DFT results

Q: What does r²SCAN+rVV10 give for the ligand transfer F* + Al(CH3)3 → CH3* + AlF(CH3)2, which hands CH3 to a top Al atom (originally bonded to 3 O and 3 F; already with 2 CH3 in place of as many F) on fluorinated α-Al2O3(0001), with 15.3 F per nm² (1.37 nm² cell)?
A: The zero-point correction to the adsorption energy before reaction is 0.01 eV.